Simulation summary

At the a mean-field microkinetic model on RPBE//rev-vdW-DF2 (worse than guessing on published processes) level, ABC-type thermal ALD of Rh on Rh(211) (A = [RhCl(CO)2]2, B = O3, C = H2) (doses: 10 Pa for 2 s then 100 Pa for 10 s then 100 Pa for 10 s, with 5 s purges) (remark: this model missed its lab check; every site acts as a step edge in the model; the model has no sink for the precursor's carbon, so any that stays limits growth; unlimited, CVD-like growth from an endless supply of gas) shows a net Rh growth per cycle (200 °C) of 16 atoms/nm² and a net Rh growth per cycle (300 °C) of 1400 atoms/nm².